Crystal & System & Method & Remark & Nearest-neighbor distance from adsorbate Rh to surface Rh [Å] & Shortest Cl–Rh bond length between adsorbate and surface [Å] & r(Rh–Cl) within the adsorbate [Å] \\
\hline
RhCl(ads) on N-precovered Rh(111) with an N areal density of 6.0 × 10^14 cm⁻² & simulation cell of 1.01 nm² in the surface plane & rev-vdW-DF2 & the layer has a lower arrangement that the search missed & 2.52 & 2.44 & 2.44 \\